Simulation summary

A (001)-oriented surface of orthorhombic cesium permanganate (t$_{film}$ = 11.9 Å) was studied in PBEsol, where its E$_{surf}$ equals 0.1 J/m².

Within r²SCAN, Hg$_3$CdCa$_4$Ge$_4$ (space group I-42m) is found to have a heat of formation of -0.4 eV atom⁻¹.

Within TASK, Sn$_2$BaRb$_2$Se$_4$ (space group C2/m) (remark: doubtful) is found to have a directional harmonic mean hole mass ⟨1/m$_h$*⟩⁻¹ of 0.913 m₀.

Zr3Ti3C2N4 (space group Pmm2) was studied in rMS-RPBEl, where its N(E) within ~0.4 eV of E$_F$ equals 0.325 states/eV per atom.

Within HSE06, a (11-20)-oriented surface of Pd$_2$ZrBaSb$_2$ (space group P-3m1) (t$_{film}$ = 4.6 Å) is found to have a computed E$_{gap}$ of 0.8 eV.

Neutral H$_{i}$ in Ba$_3$As$_2$P (space group P-62m) (pure-element reservoirs, 36-atom supercell) was studied in optB88-vdW (remark: doubtful: it includes the strain energy of another functional's geometry), where its defect formation energy equals 0.4 eV.

Within PBEsol, a (010)-oriented surface of Cd$_3$Mg$_2$Se$_2$Te$_3$ (space group Imm2) (t$_{film}$ = 6.7 Å) is found to have an E$_{vac}$ − E$_{VBM}$ of 5.5 eV.

Se$_{S}$ (site 2 of 6) in AgP$_2$BiS$_6$ (space group P-1) (1 of 24 replaced) was studied in LDA (remark: doubtful: it includes the strain energy of another functional's geometry), where its substitution energy equals 0.4 eV.

Mo$_5$Ta$_4$ (space group I4/mmm) was studied in PET-MAD-S 1.6 (machine-learned potential), where its cell volume per atom equals 17 Å^3/atom.

A (001) film of MoCoGe (about 14 Å thick (on the ordered crystal's own axes), with Hf for the outermost Mo) was studied in PBEsol, where its N(E) within ~0.2 eV of E$_F$ equals 1.025 states/eV per atom, its spin polarisation in the vicinity of the Fermi level equals 3.33 % and its highest spin moment of any atom equals 0.261 Bohr magnetons.

Within r2SCAN+D4, the (001) surface of LaSbO4 (space group C2/c) (8.2 Å film) is found to have a computed E$_{gap}$ of 2.6 eV.

Within HSE06, β-CdUO$_4$ is found to have a computed minimum direct band gap of 3.990 eV.

Hf2MoPd (space group P4/mmm) was studied in PBEsol, where its elastic-constant Debye temperature T$_D$ equals 282.5 K.

Hg$_{Cd}$ in double perovskite WCdBa$_2$O$_6$ (1 of 4 replaced) was studied in r²SCAN, where its computed largest gap near E$_F$ equals 2.990 eV and its computed gap between the highest occupied and lowest unoccupied levels equals 2.990 eV.

Ir$_4$Zn$_4$Cr (space group Cm) was studied in PBEsol, where its cell volume per atom equals 13 Å^3/atom.

Pd$_{Co}$ in AlCoSi (space group P2$_1$/m) (1 of 12 replaced) was studied in r²SCAN, where its unit-cell edge length a equals 4.584 angstrom, its unit-cell parameter b equals 3.861 angstrom, its c-axis length equals 4.864 angstrom, its ⟨d$_{NN}$⟩ (dopant site, 10-fold coordination) equals 2.529 angstrom and its relative change in volume per atom equals 1.501 %.

ZnNiAs (space group F-43m) was studied in HSE06, where its N(E) within ~0.4 eV of E$_F$ equals 0.337 states/eV per atom.

Hg$_4$CdZn$_4$MgSe$_4$Te$_6$ (space group P1) was studied in PET-MAD-S 1.6+D3(BJ) (machine-learned potential), where its B$_0$ equals 47 GPa.

A (110)-oriented surface of W$_4$VTa (space group P4/mmm) (t$_{film}$ = 4.4 Å) was studied in r2SCAN+SOC (remark: doubtful: it includes the strain energy of another functional's geometry), where its E$_{surf}$ equals 3.3 J/m².

Within BLYP, Ti substituting for Y (next to 3 Ca, 12 Mg and 1 Y) in CaMg8Y3 (space group P3m1) (1 in 9) is found to have a N(E) within ~0.4 eV of E$_F$ of 1.024 states/eV per atom, a spin polarisation in the vicinity of the Fermi level of 5.62 % and a highest spin moment of any atom of 1.919 Bohr magnetons.

Substitutional vanadium on the aluminum site in elpasolite AlNaRb$_2$F$_6$ (1 of 4 replaced) was studied in HSE06 (remark: doubtful: it includes the strain energy of another functional's geometry), where its substitution energy equals 1.4 eV.

SrCa3Se4 (space group Imma) was studied in r²SCAN, where its heat of formation equals -2.3 eV atom⁻¹.

Within PBEsol, the (11-20) surface of RbSbTe2 (space group R3m) (4.4 Å film) is found to have an E$_{vac}$ − E$_{VBM}$ of 4.1 eV.

Within HSE06, HgK$_2$GeSe$_4$ (space group I-42m) is found to have a computed E$_{gap}$ of 2.5 eV.